r2SCAN+rVV10 predicts that a neutral Pb atom on Si's site in (2×1) phase of H-capped Si(001) (periodic cell with a 2.36 nm² cross section) has a mean length of the Pb atom's bonds to the host (in the top atomic layer) of 2.64 Å, a mean length of the Pb atom's bonds to the host (in the second atomic layer) of 2.62 Å, a mean length of the Pb atom's bonds to the host (in the third atomic layer (between the dimer rows)) of 2.60 Å, a mean length of the Pb atom's bonds to the host (in the third atomic layer (under a dimer row)) of 2.58 Å, a mean length of the Pb atom's bonds to the host (in the fourth atomic layer (between the dimer rows)) of 2.60 Å and a mean length of the Pb atom's bonds to the host (in the fourth atomic layer (under a dimer row)) of 2.56 Å.